Simulation summary

4H-CSi, F_C-N_C complex, 4H polytype, charge -1, C1 symmetry, atom: the defect's F, with 2 Si as neighbours / r2SCAN / Si–F–Si bond angle 120 degrees